First-principles data

- TaCoNiAl (space group R-3m), 2 + 2 superlattice: PBEsol+SOC density of electronic states g(E) within roughly 0.4 eV on either side of the Fermi level 0.756 states/eV per atom, largest on-site spin moment 0.503 μ_B, maximum absolute site-resolved orbital moment m_orb 0.028 μ_B